DFT results

Calculations on RbRhPb4 in I4/mcm with DFT-r2SCAN yield a ρ of 8.54 g/cc, a formation energy ΔE$_{cp}$ relative to the most competing phases of 6 meV atom⁻¹, an atomisation energy per atom of 3.12 eV atom⁻¹ and a DOS(E$_{F}$) of 0.20 per eV per atom.